We ran RPBE//r²SCAN+rVV10 on the reaction HCl(g) → HCl(surface, split or whole) on initially bare C-type (bixbyite) In2O3(111) after HCl adsorption to a surface coverage of 10.1 per square nanometer (1.78 nm² cell) (remark: not checked against measurements; a rebuilt layer, which a real surface needn't reach) and found that its mean reaction energy between 6.8 nm⁻² and this coverage is -0.35 eV. When the reaction H2O* + O* → 2 OH* on Al/Rh-terminated RhAl(110) precovered with 6.9 Al(CH3) per nm² (1.01 nm² cell) is calculated with r²SCAN+rVV10//rev-vdW-DF2 (remark: the same calculation in rev-vdW-DF2 missed its lab check on clean surfaces' barriers; the surface itself rearranges; the layer rearranges into a higher form than its reference, and a lower one may exist; it binds differently on the clean surface), the transition-state destabilisation relative to the clean surface, both energies referenced to the gas (positive = less stable) is 2.01 eV. We ran PBEsol (partly with r²SCAN force constants) + T-matrix and Boltzmann transport on V_Sb in GaSb (gallium antimonide) (charge +3, no free-carrier scattering, 1e20 defects/cm³) (remark: the same calculation in r2SCAN missed its lab check on dopants that give free carriers; the defect's scattering is probably a little low; the host's gap nearly or wholly closes in this functional; a lower structure may have been missed; this charge state may not be the stable one) and found that its 200 K lattice thermal conductivity is 10.6 W m-1 K-1, its 400 K lattice thermal conductivity is 6.89 W m-1 K-1 and its 600 K lattice thermal conductivity is 5.16 W m-1 K-1. We ran transition-state theory on r²SCAN+rVV10 on single S atom on free-standing 1H-WSe2 (monolayer), two Se vacancies, one per face, at the shortest possible distance (remark: not checked against measurements; bonds of the sheet break open; only between two bound sites, not for getting free; assumes that the spin changes freely; leaving the opening costs more; rough, by a factor of ten or more; no tunnelling) and found that its common logarithm of the rate per second of passage over the barrier through the sheet, from where it lands, at 25 °C is -21.7, its log10 of the attempt frequency in s⁻¹ for penetrating the sheet from the landing site, 25 °C is 12.7, its common logarithm of the rate per second of passage over the barrier through the sheet, from where it lands, at 400 °C is -2.5 and its log10 of the attempt frequency in s⁻¹ for penetrating the sheet from the landing site, 400 °C is 12.8. We ran r²SCAN on r²SCAN+rVV10 geometries on one CH4 molecule in a-GeSe2 (at one cell's lowest site, centred 3.61 Å from the nearest atom of the undisturbed glass, closest contact H to Se 3.09 Å) (remark: not checked against measurements; a learned potential made the glass) and found that its solution energy (relative to the free gas, negative if bound) is -0.06 eV. When the wet chemical oxidation of the In-Sb bond in InSb (cluster model In(OH)2(H2O)-SbH2) by aqueous H2O2 (3 further explicit waters, etchant at 1 mol/L, multistep oxidation) is calculated with ωB97M-V/SMD//B3LYP-D4 (remark: this method missed its lab check; probably too high, as this functional overestimates saddles with a long O-O bond; includes the metal's uptake of water; the metal may hold too few waters), the relative electronic energy of TS2 (Sb-O forming, In-Sb breaking, O-O breaking, H transfer) vs. separated reactants is 35.2 kJ mol⁻¹. We ran r²SCAN molecular dynamics on one impact of a neutral 25 eV Br atom on fluorinated m-HfO2(-111) (18.3 F/nm²) (incident along the normal, on a line that passes 1.14 Å from F 1.0 Å above the top and 1.30 Å from Hf 0.5 Å below the top, slab at 0 K, depths below the host's highest atom, negative above it) (remark: one trajectory, not a mean) and found that its change in potential energy ΔU at t = 1.2 fs is -0.05 eV, its change in potential energy ΔU at t = 9.3 fs is -0.06 eV, its change in potential energy ΔU at t = 17.4 fs is 0.27 eV, its change in potential energy ΔU at t = 25.6 fs is 2.42 eV, its change in potential energy ΔU at t = 34.7 fs is 4.01 eV and its change in potential energy ΔU at t = 45.1 fs is 9.50 eV. We ran r²SCAN-D4//ωB97X-D3(BJ) on the pre-reactive complex in the gas-phase insertion reaction of WOCl4 with GeH2 to give WO(GeH2Cl)Cl3 (singlet) (remark: not checked against measurements) and found that its H(298 K) − ΣH(free reactants, 298 K) is -103.9 kJ mol⁻¹. We ran r²SCAN+rVV10 + harmonic transition-state theory on rescaled r²SCAN geometries and vibrations on interstitial chlorine diffusion in WC (tungsten carbide) (P-6m2, hexagonal) (at rest Cl takes a site of C and pushes that atom out, in the fastest direction, nearly isotropic, under 1 bar of Cl2, as if the solution stayed dilute and no compound formed) (remark: not checked against measurements; the small cell strains the interstitial, raising its energy; the small cell strains the saddle, raising its energy; a lower path may have been missed) and found that its base-10 logarithm of the permeability in atoms per meter per second at 100 °C is -162.7, its base-10 logarithm of the permeability in atoms per meter per second at 400 °C is -82.3 and its base-10 logarithm of the permeability in atoms per meter per second at 800 °C is -44.9. When H interstitial near the m-ZrO2(001)/a-SiO2 interface (0.7 Å into the amorphous SiO2 from interface 1, bonded to 1 O at charge +1, bonded to 1 Si at charge -1, Fermi level at the VBM of monoclinic ZrO2, against H2 molecules) is calculated with HISS (remark: one site in one model; not checked against measurements), the defect formation energy E_f for q = 0 is 2.39 eV and the defect formation energy E_f for q = -1 is 5.24 eV. We ran LC-ωPBE-D3(BJ)/SMD//B3LYP-D4 with no outer waters on the aqueous association reaction HfCl3(H2O)4⁺ + Cl⁻ = HfCl4(H2O)2⁰ + 2 H2O (remark: the same calculation in ωB97M-V/SMD missed its lab check; the method's mean absolute error on like measurements is 10.4 log units) and found that its common logarithm of the equilibrium binding constant at 25 °C is 10.2. When the reaction Al(CH3CH(CH2)CH3)2(CH3)* → Al(CH3CH(CH2)CH3)(CH3)* + CH3CH(CH2)CH3* on Al-terminated D023-ZrAl3(110) is calculated with rev-vdW-DF2 (remark: this method missed its lab check; no saddle, as the path falls straight to the products), the energy barrier of the proposed pathway from the adsorbed reactant is 0.12 eV and the Ea,app along the proposed path (gas-phase reactant as reference) is -1.33 eV. We ran r²SCAN ΔSCF on HSE06 geometries on an O atom (bonded to 2 Si at 1.62 to 1.63 Å with an angle of 139°; 3.2 Å from the defect's centre; 3.5 Å into the amorphous SiO2 from the other interface) at interstitial C (charge -1; spin moment 1 μB; 4.5 Å into the amorphous SiO2 from the interface) in a stack of SiO2-covered 4H-SiC(11-20) (remark: atoms' shifts narrowly missed their lab check; one small model of the interface; the mean of any spin-split line) and found that its oxygen 1s binding energy minus its average over the interior of the amorphous SiO2 lacking the defect is -0.24 eV. We ran RPBE//r²SCAN+rVV10 on the etch step SF6(g) → 3 F (each on 1 Ni) + SF3 (near the surface, with no covalent bond to it), where the SF3 is held as a cation (SF6 breaking its S-F bond) on uncovered Ni(111) surface (0.83 nm² cell) (remark: not checked against measurements) and found that its intrinsic activation energy (relative to the adsorbed reactant) is 0.62 eV, its transition-state energy vs. reactants at infinite separation is 0.82 eV, its Eb,rev is 1.95 eV and its Ea,overall (largest rise from any state to a later one) is 0.82 eV. When a surface Si atom (bonded to Si and 2 Ge, and to F of the adsorbate; 3.3 Å below the adsorbate-free surface's top heavy atom) beside reacted NF3 (split into FN (on Ge and Si), F (on Si) and F (on Ge)) on Si0.5Ge0.5(100)-(2×1) with the dangling bond of every dimer atom saturated by one Cl (coverage 0.82 per nm²) is calculated with r²SCAN on r²SCAN+rVV10 geometries (remark: one random arrangement of the alloy; other products may be lower), the ground-state Bader charge of Si is 0.98 e and the final-state partial charge on Si from Bader analysis, including the charge of the core hole is 0.12 e. When titanium atoms randomly occupying rhodium lattice sites in Rh (rhodium metal) (Fm-3m, cubic) (2.9 per 100 lattice sites) is calculated with r²SCAN on PBEsol geometries, the N(EF) is 1.1 states/(eV atom). We ran DFT (r2SCAN) on Sb on Ti's site in TiSi2 (Fddd) and found that its q_Bader(Sb) is -0.05 e, its atomic magnetic moment of antimony is 0 Bohr magnetons, its defect relaxation volume is 13.5 Å3, its minimum Sb-Si distance is 2.74 Å and its minimum Sb-Ti distance is 3.17 Å. We ran r²SCAN molecular dynamics on one impact of a neutral 25 eV Kr atom on amorphous SiO2 slab bearing 1.4 free OH groups per square nanometer (incident along the normal, aimed at a point 0.1 Å from the highest Si atom, on a line that passes 1.28 Å from O at the top and 1.96 Å from H 0.1 Å above the top, slab at 0 K, depths below the host's highest atom, negative above it) (remark: one trajectory, not a mean; a learned potential made the glass) and found that its distance between the projectile and the closest atom at time 1.3 fs is 3.45 Å, its distance between the projectile and the closest atom at time 10.3 fs is 2.83 Å, its distance between the projectile and the closest atom at time 19.3 fs is 2.30 Å, its distance between the projectile and the closest atom at time 28.3 fs is 2.07 Å, its distance between the projectile and the closest atom at time 40.3 fs is 1.77 Å and its distance between the projectile and the closest atom at time 80.8 fs is 2.69 Å. We ran DFT (PBEsol) on (100) cleavage through a layer of interstitial H in Fe (iron) (Im-3m, cubic) (3.22 H per nm² or 1 per 4 primitive cells of the plane, neutral cell, cut between atomic planes 1.39 Å apart, with H on the relaxed surface after cleaving) and found that its vacuum work function (of the face with H) is 3.99 eV. When the (O_{i} + Al_{Ga}) complex in InGaZnO4 (IGZO) (P2/m, monoclinic) (with its cations ordered, net spin 1 μB at charge -1 and 0 μB at charge -2, in a metastable form at charge -2) is calculated with HISS + one-dimensional multiphonon theory with HSE06 coupling (remark: one charge is never the lowest (negative U); the pair isn't bound at some charges; one vibration describes it poorly; such values missed their lab check badly, and real capture can be far faster), the direct multiphonon electron capture cross-section at 300 K, charge state -1 is 6e-19 cm². We ran HISS on the (Ge_{Si} + Au_{Si}) complex in Si (silicon) (net spin 3 μB at charge 0 and 2 μB at charge -1, in a metastable form at charge -1) (remark: the spin is unsure; the pair isn't bound at some charges; such barriers missed their lab check, and real ones can be far lower) and found that its Marcus electron-capture barrier, q = 0 is 0.14 eV and its Marcus barrier for valence-band hole capture by the -1 charge state is 0.89 eV. We ran optB86b-vdW on r²SCAN geometries on Ag migration by the vacancy mechanism in IrO2 (P42/mnm) (on Ir's site, paired with a vacancy of Ir) (remark: not checked against measurements; a structure wasn't relaxed in its final electronic state) and found that its solute–vacancy binding energy (positive = attractive) is 0.08 eV. We ran DFT (r2SCAN) on a Ga dangling bond (backed by three N) near the interface of SiO2 on the polar faces of GaN (0.7 Å into the GaN from interface 1, the Ga face, (0001), of GaN against SiO2, total charge 0, reaction: Ga• + HF → Ga-F + H) (remark: one path at one site in one model; not checked against measurements) and found that its reaction energy ΔEr with non-interacting reactants and non-interacting products is 0.60 eV. When an N atom (bonded to 2 C and Hf, and to Pd of the surface; one of 3 alike) of intact adsorbed HfCp(NMe2)3 on bare (111)-oriented palladium surface (coverage 0.95 per nm²) is calculated with PBEsol ΔSCF on r²SCAN+rVV10 geometries (remark: its lab check passed, but had no case like this), the EB(N 1s) (EF = 0, calibrated to one experimental line) is 398.64 eV. We ran RPBE + transition-state theory with a kT/h prefactor on dangling bond on a silicon atom with two Si and one O nearest neighbors, in the vicinity of the SiO2/Si(001) interface (1.2 Å into the Si from interface 1, total charge 0, reaction: Si-H + NH3 → Si-NH2 + H2) (remark: one path at one site in one model; not checked against measurements) and found that its log10 kf (kf in s⁻¹, ZPE-corrected) at 125 °C is 2.3, its log10 kf (kf in s⁻¹, ZPE-corrected) at 400 °C is 6.9, its decadic logarithm of the ZPVE-corrected rate constant of the reverse reaction in s⁻¹ at 125 °C is 2.7 and its decadic logarithm of the ZPVE-corrected rate constant of the reverse reaction in s⁻¹ at 400 °C is 7.1. We ran hybrid DFT (HSE06) on the point defect C_{i} in PbZrO3 (PZO) (Pbam, orthorhombic) (with the pure elements as reservoirs) (remark: a lower state may be missing; not checked against measurements) and found that its defect formation energy at mid-gap is 1.86 eV, its stable charge state q at midgap EF is 4 e, its formation energy in the +4 charge state with the Fermi level at the valence band maximum is -5.99 eV and its formation energy in the -2 charge state with the Fermi level at the valence band maximum is 9.48 eV. When an O atom (bonded to 3 In; 3.27 Å from the defect) at interstitial H (charge -1; as a hydroxyl; nearest metals Zn at 2.4 Å, In at 2.5 Å, Zn at 2.6 Å, In at 2.8 Å and In at 3.1 Å) in In-Zn-O in the amorphous phase (In:Zn at. ratio 2:1) is calculated with HSE06 on r²SCAN geometries (remark: such values missed their lab check; a learned potential made the glass; metals trap two of the electrons, and in HSE06 such forms are almost never as stable as charge +1; includes a lasting rearrangement of the glass), the ¹⁷O C_Q is 4.55 MHz. We ran DFT (PBEsol) on the band of the antisymmetric deformation of CH3 bonded to C (mixed with the scissor of CH2 bonded to two C; 2 modes per cell) at the reacting site after the step O-H* + Si(nPr)Cl3 → O-Si(nPr)Cl2* + HCl on hydroxylated α-Al2O3(0001), with 15.3 bridging OH per nm² (1.4 nm² cell) (remark: not checked against measurements; the product may have lower forms; rough, from few k-points) and found that its total in-plane IR intensity per cell (both components added) is 5.5 km/mol. When the reaction Si3H8* → SiH3SiH2* + SiH3* on Si-terminated tetragonal WSi2(112) precovered with 12.9 O per nm² (1.24 nm² cell) is calculated with r²SCAN+rVV10//rev-vdW-DF2 (remark: the same calculation in rev-vdW-DF2 missed its lab check on clean surfaces' barriers; the surface itself rearranges; it may split as it lands; the layer rearranges into a higher form than its reference, and a lower one may exist; may include a further rebuilding of the surface; a lower path may have been missed; no saddle, and the path may rise further), the energy barrier of the proposed pathway from the adsorbed reactant is 2.95 eV. We ran HISS on the (Va_{N} + Si_{Al}) complex in AlN (aluminum nitride) (net spin 0 μB at charge +2 and 1 μB at charge +1) (remark: the pair isn't bound at some charges; from an extrapolated curve; such barriers missed their lab check, and real ones can be far lower) and found that its classical electron capture barrier at charge +2 from the configuration coordinate diagram is 0.92 eV. When the reaction Si-O + HBr → Si-Br + H-O of one molecule with one Si-O bond in amorphous SiO2 with one OH group to six Si (modelled as Si36O75H6) (at one 1.63 Å bond picked for a low transition state, with the attacked Si bonded to 4 O, and the leaving O to 2 Si at an angle of 136° to the bond, with the molecule beside it, before it reacts) is calculated with r²SCAN+rVV10 (remark: the glass is a bond-switching model), the internuclear distance r between the attacked silicon and the leaving oxygen is 1.64 Å, the distance between the attacked Si and the Br of the molecule is 4.29 Å, the separation between the incoming molecule's Br and the transferred H is 1.44 Å and the distance between the leaving-group oxygen and the transferring hydrogen is 1.83 Å. We ran PBEsol at r²SCAN's lattice on the (Sn_{Ga} + O_{N}) complex in GaN (gallium(III) nitride) (charge 0, Cs symmetry) and found that its average distance between the defect O atom and 3 neighboring Ga atoms is 1.907 Å.